Y2WO6 in P2/c, (001) surface, ending in half a plane of Y over 2 O by DFT-r2SCAN → E$_{SS}$ − E$_{V}$ (filled surface states) 0.38 eV, half the trace of the surface stress tensor (tensile positive) 1.3 N/m
rhombohedral barium hexafluoronickelate(IV) in R-3m, (01-12) facet, F termination above 2 F by r2SCAN+U → E$_{SS}$ − E$_{V}$ (filled surface states) 0.65 eV, bulk CBM minus lowest unoccupied surface-state energy 0.18 eV, half the trace of the surface stress tensor (tensile positive) 1.0 N/m